Simulation summary

- RhCo (P-6m2), (11-20) surface, 6.6 Å film: GGA-PBE surface energy σ 2.3 J/m²
- PdAs2 (Pa-3), (001) surface, 9.0 Å film: MACE-MPA-0 (machine-learned potential) surface energy σ 0.7 J/m²
- B27 TiSi(100), 6.5 Å film: MACE-MPA-0 (machine-learned potential) surface energy σ 2.2 J/m²
- galena (PbS) (Fm-3m, #225), (110) slab, 6.3 Å film: MACE-MPA-0 (machine-learned potential) surface energy σ 0.5 J/m²
- Cu<sub>2</sub>S(001) (P4<sub>3</sub>2<sub>1</sub>2, #96), 5.2 Å film: GGA-PBEsol surface energy σ 0.6 J/m²
- AlVO<sub>4</sub>(100) (I-4m2, #119), 5.5 Å film: PBEsol+U (remark: doubtful: it includes the strain energy of another functional's geometry) surface energy σ 0.9 J/m²
- LiZnN(110) (F-43m, #216), 10.4 Å film: PET-MAD-S 1.6 (machine-learned potential) surface energy σ 1.1 J/m²
- KAgSb<sub>2</sub>S<sub>4</sub>(100) (C2, #5), 6.8 Å film: GGA-PBEsol surface energy σ 0.1 J/m²